First-principles data

YWN3 (yttrium tungsten nitride) [#6] by EV93 => electron effective mass 0.31 electron masses
intermetallic Mg2NiCu [#225] by PET-OMat-S (machine-learned potential) (remark: without LO-TO splitting) => highest zone-center phonon 296 cm⁻¹
intermetallic Mg4IrCu [#97] by LDA => density of states within about 0.2 eV of the Fermi level 0.202 states/eV per atom
TaW2MoP4 (tantalum tungsten molybdenum phosphide) [#25] by PET-MAD-S 1.6 (machine-learned potential) => lowest optical phonon at the zone centre (negative if imaginary) 114.3 cm⁻¹
C2N2Nb3Zr [#156], at the lattice parameters of TaNb3C2N2 by r²SCAN => resistivity from phonons at 300 K (in the basal plane) 49.97 μΩ cm, resistivity from phonons at 300 K (along c) 608.4 μΩ cm, electron-phonon coupling constant λ 0.890, electrons' mean free path at 300 K 2.126 nm
intermetallic Zr2RuZn2 [#139] by PBEsol => elastic constant C33 183.5 GPa, elastic constant C44 16.02 GPa, Drude plasma energy (mean over directions) 3.025 eV, Drude plasma energy (in the basal plane) 3.269 eV, Drude plasma energy (along c) 2.463 eV, resistivity times mean free path, ρλ (mean over directions) 18.57 10⁻¹⁶ Ω m²
MgSe4Te2Zn5 [#156] by PET-OMat-S (machine-learned potential) => bulk modulus 48 GPa
Pd9MgZn2 [P-3m1] by PBEsol => bulk modulus 173 GPa
chalcopyrite CuSe2Tl by TASK => computed band gap 0.00 eV
Sr2ScNbO6 (strontium scandium niobium oxide) [#12] by PBEsol => electron effective mass 0.70 electron masses
BiGaGe2Te5 [#8] by HSE06 => formation energy -0.12 eV per atom
Be2S3Se2Zn3 [#160] by r²SCAN+D3(BJ) (remark: doubtful: it includes the strain energy of another functional's geometry) => formation energy -0.97 eV per atom